{"compound": "ordered Hf₀.₅Zr₀.₅O₂", "space_group": "No. 115", "system": "N_O defect (next to 2 Hf), 1 in 16", "method": "optB88-vdW", "remark": "doubtful: it includes the strain energy of another functional's geometry", "substitution energy [eV]": 5.32}
{"compound": "ordered Cd₀.₅Zn₀.₅", "space_group": "No. 187", "system": "(112̄0)-oriented surface, 8.7 Å film", "method": "PW91", "work function [eV]": 3.99}
{"compound": "TbLaCo4", "space_group": "F-43m", "system": "Sr substituting for Tb, 1 in 4", "method": "SevenNet-l3i5 (machine-learned potential)", "substitution energy [eV]": 1.12}
{"compound": "CoNiGe₂Si₂", "space_group": "No. 166", "system": "(112̄0)-oriented surface, 5.8 Å film", "method": "DFT (PBEsol)", "density of states within about 0.2 eV of the Fermi level [states/eV per atom]": 0.637}
{"compound": "cesium trichlorochromate(II)", "space_group": "No. 12", "system": "(010)-oriented surface, 7.1 Å film", "method": "DFT (PBEsol)", "remark": "not the ground state", "surface energy [J/m²]": 0.15}
{"compound": "YNbN2S", "space_group": "P-6m2", "method": "PET-OMat-S (machine-learned potential)", "remark": "without LO-TO splitting", "highest zone-center phonon frequency [cm⁻¹]": 778}
{"compound": "ordered Mg₀.₂Zn₀.₈O", "space_group": "No. 139", "method": "DFT-LDA", "theoretical widest gap near the Fermi level [eV]": 1.176, "theoretical gap between filled and empty levels [eV]": 1.176, "experiment": "Mg0.2Zn0.8O (alloy, wurtzite, P63mc): optical gap = 3.75 eV (film, 300 K, nominal composition, Mg fraction 0.1725 by EDX, Tauc plot of absorption)"}
{"compound": "cubic spinel cadmium indium oxide", "system": "V_Cd⁰ defect, 28-atom cell", "method": "PW91", "net spin moment of the cell [μB]": 2, "largest spin moment on one atom [μB]": 0.470}